Computed values

the reaction HCOOH* + Br* → HCOO* + HBr* on Mo(110) precovered with 5.3 Br per nm², 1.12 nm² cell / harmonic transition-state theory on rev-vdW-DF2 (remark: this method missed its lab check on clean surfaces' barriers; the layer rearranges into a higher form than its reference, and a lower one may exist) / log10 of the forward rate constant in s⁻¹ (200 °C, per site at unit coverages) 0.2 / log10 of the forward rate constant in s⁻¹ (300 °C, per site at unit coverages) 2.5 / log10 of the forward rate constant in s⁻¹ (400 °C, per site at unit coverages) 4.1 / log10 of the backward rate constant in s⁻¹ (300 °C, per site at unit coverages) 8.7
the reaction Ru(C2H5)Cp(CO)2* → RuCp(CO)2* + C2H5* on Ru(0001) precovered with 10.1 O per nm², 1.59 nm² cell / harmonic transition-state theory on optB88-vdW//rev-vdW-DF2 (remark: the same calculation in rev-vdW-DF2 missed its lab check on clean surfaces' barriers; may be too fast, as any rise to the separated fragments isn't counted) / log10 of the forward rate constant in s⁻¹ (200 °C) 7.4 / log10 of the forward rate constant in s⁻¹ (300 °C) 8.6 / log10 of the forward rate constant in s⁻¹ (400 °C) 9.4
Rh(211)-mediated cleavage of adsorbed cyclo[CH(O)CHCHCHCH] into surface-bound C5H5 and O fragments / harmonic transition-state theory on rev-vdW-DF2 (remark: this method missed its lab check on barriers) / log10 of the forward rate constant in s⁻¹ (200 °C) 7.4 / log10 of the forward rate constant in s⁻¹ (300 °C) 8.4 / log10 of the forward rate constant in s⁻¹ (400 °C) 9.1 / log10 of the backward rate constant in s⁻¹ (300 °C, per site at unit coverages) -0.5
Ir(CF3C(O)CC(CF3)O)(CO)2* → Ir(CO)2* + CF3C(O)CC(CF3)O* on Ir(211) / harmonic transition-state theory on r²SCAN+rVV10//rev-vdW-DF2 (remark: the same calculation in rev-vdW-DF2 missed its lab check on barriers) / log10 of the forward rate constant in s⁻¹ (200 °C) 10.4 / log10 of the forward rate constant in s⁻¹ (300 °C) 10.8 / log10 of the forward rate constant in s⁻¹ (400 °C) 11.1 / log10 of the backward rate constant in s⁻¹ (300 °C, per site at unit coverages) 2.8
the reaction MoI3* → MoI2* + I* on Mo/Si-terminated tetragonal MoSi2(110) / harmonic transition-state theory on r²SCAN+rVV10//rev-vdW-DF2 (remark: the same calculation in rev-vdW-DF2 missed its lab check on barriers; the saddle has no imaginary mode on a rigid slab) / log10 of the forward rate constant in s⁻¹ (200 °C) 6.4 / log10 of the forward rate constant in s⁻¹ (300 °C) 7.4 / log10 of the forward rate constant in s⁻¹ (400 °C) 8.1 / log10 of the backward rate constant in s⁻¹ (300 °C, per site at unit coverages) 9.9